Calculated properties

At the r2SCANh level, Cs4TlZr7Ti4Nb7O42 (P1) shows a theoretical least direct gap of 4.64 eV, a density of 4.31 g/cm³ and an energy above competing phases of 66 meV/atom.
At the r2SCAN+rVV10 level, a Li3SnGe2(010) slab (Cmcm) shows a work function of 3.28 eV.
At the HSE06, with r2SCAN's spin-orbit correction level, ordered ZnGa1.25Al0.75O4 (R-3m) (wavelength: 213, thickness: 1000, diameter: 30, bias: 2, gap: HSE06, bands: hse06) shows a theoretical band gap in the photodiode of 4.88 eV.
According to DFT-r2SCAN, the (001) surface of CsSrLaNi6P6 (P4/nmm) (no spin) has a surface energy of 0.36 J/m².
At the DFT-PBEsol level, Sc20Zr7N26 (R3m) shows a volume of 11.5 Å³ per atom.
At the DFT-r2SCAN level, Sc8O7N (Fm-3m) shows a density of 4.57 g/cm³, an energy above competing phases of 59 meV/atom, a cohesive energy of 6.60 eV/atom and a states at Fermi level of 0.35 per eV per atom.
According to DFT-r2SCAN, Sc2CSb (R-3m) has a bulk modulus of 105 GPa.
At the DFT-HSE06 level, chalcopyrite-type ZnSnP2 shows a theoretical band gap of 1.69 eV. In experiments on ZnSnP2 (I-42d), the band gap is 1.45 eV (chalcopyrite).
At the r2SCAN+rVV10, from the optical spectrum level, In2O2F (Ibca) shows a plasma energy of the free electrons of 2.91 eV.
At the AMSET without the carriers' screening of phonons (r2SCAN's bands fitted to HSE06's, with spin-orbit coupling) level, ordered Hg0.25Cd0.5Zn0.25Sb (Pc) shows a mobility of holes at 600 K by AMSET of 121 cm²/(V s), a peak power factor with holes at 600 K by AMSET of 20.8 μW/(cm K²), a Seebeck coefficient with 10¹⁹ holes per cm³ at 600 K by AMSET of 275 μV/K, a peak figure of merit with holes at 600 K for an assumed lattice of 0.75, a mobility of holes at 600 K by AMSET along the second-best axis of 71 cm²/(V s) and a rate at which polar phonons scatter holes in the pure crystal at 600 K of 44.0 per ps.
At the Meep, on r2SCAN level, Hf4Ru7As6 (Amm2) shows a wire-grid extinction ratio at 365 nm of 36.3 dB and a wire-grid transmittance at 365 nm of 64 %.
At the DFT-PBEsol level, La2Sn2O7 (Fd-3m) shows a hole self-trapping energy by the polaron equations of 0.41 eV, a depth of the self-trapped hole's level by the polaron equations of 1.43 eV, a root-mean-square radius of the self-trapped hole of 2.0 Å, a largest move of an atom round the self-trapped hole of 0.16 Å, an electron self-trapping energy by the polaron equations of 0.00 eV and a depth of the self-trapped electron's level by the polaron equations of 0.00 eV.